First-principles data

According to DFT-HSE06, the point defect Y_Ga in zinc-blende GaAs has a distance between Y and its nearest neighbor As in the 0 charge state of 2.67 Å and a distance of the Y atom from the lattice site, charge 0 of 0.26 Å.
At the DFT-HSE06 level, F replacing N in the TiN(001) / a-HfO2 / TiN(001) stack with 5.2 O atoms per nm² in excess (site in the electrode's interface layer (interface 1), CN(Hf) = 1, CN(Ti) = 5, 8.6×10¹³ cm⁻²) (remark: one site in one model; includes another atom's leaving its site) shows a Bader charge of the F atom of -0.85 e.
According to r2SCAN-D4//ωB97X-D3(BJ), the gas-phase ion-pair formation e⁻ + i-C3F7CN → CF3CFCN⁻ + CF3⁺ + e⁻ (parent molecule: heptafluoroisobutyronitrile) (remark: not checked against measurements) has a thermochemical threshold at 0 K of 9.64 eV.
At the one-shot HSE06 on r2SCAN+rVV10 orbitals and geometries level, a (001) slab in vacuum with 6 cation layers cleaved from bulk α-PbO2-type SnO2 (space group Pbcn) (indexed with a = 4.7 Å, b = 5.7 Å, c = 5.2 Å, no adsorbates) (remark: not checked against measurements; a one-shot gap may be too wide; the k-mesh can miss a band edge) shows an electron affinity E_vac − EC (avg. of both sides) of 6.22 eV and a computed bandgap energy (counting any surface states) of 2.21 eV.
According to transition-state theory on r2SCAN-D4//PBE0-D3(BJ) with Lindemann falloff, the gas-phase reaction Al(CH3CH(CH2)CH3)2(N(CH3)2) → AlH(CH3CH(CH2)CH3)(N(CH3)2) + CH3C(CH2)CH3 (remark: the same calculation in ωB97M-V missed its lab check on main-group rates) has a log10 k(T, p) in s⁻¹ for T = 300 °C, p = 100 Pa, bath gas N2 of 2.4.
According to harmonic transition-state theory on r2SCAN+rVV10//rev-vdW-DF2, the surface reaction CH3CH(CH3)NCH_ads → CH3CH(CH3)NC_ads + H_ads on single-crystal Ni(111) (remark: the same calculation in rev-vdW-DF2 missed its lab check on barriers) has a log10 of the rate constant of the forward reaction in s⁻¹ at 200 °C of 6.8, a log10 of the rate constant of the forward reaction in s⁻¹ at 300 °C of 8.1, a log10 of the rate constant of the forward reaction in s⁻¹ at 400 °C of 8.9 and a log10 of the reverse rate constant in s⁻¹ at 300 °C, per site at unit coverages of 5.9.
At the r2SCAN+rVV10//PBE0-D3(BJ) level, the gas-phase reaction Ir(MeCp)(cod) → Ir(cod) + MeCp (cod: 1,5-cyclooctadiene) (remark: not checked against measurements) shows an enthalpy of reaction at 298 K of 447.9 kJ/mol.
According to LAK on r2SCAN geometries, an O atom (bonded to 3 In and 1 Ga; 3.52 Å from the defect) at interstitial H (charge -1; as a hydroxyl; nearest metals In at 2.4 Å, In at 2.5 Å, In at 2.6 Å, Ga at 2.9 Å and In at 2.9 Å) in amorphous In-Ga-O with In:Ga = 3:1 (remark: such values missed their lab check; a learned potential made the glass; it may ionize in a larger cell; metals trap two of the electrons, and in HSE06 such forms are almost never as stable as charge +1; the sign means little, as η is near 1) has a ¹⁷O NMR quadrupolar coupling parameter C_Q of -1.84 MHz.